Task: estimate the hybrid DFT (HSE06) result for a Si dangling bond (backed by one Ge, one O and one Si) with P in place of the Si near the interface of SiO2 on Si0.5Ge0.5(001) strained to Si (0.7 Å from interface 2 on the Si0.5Ge0.5 side) (remark: one site in one model; shallow levels aren't counted).
Answer: stable charge across the gap of Si0.5Ge0.5 0.00 e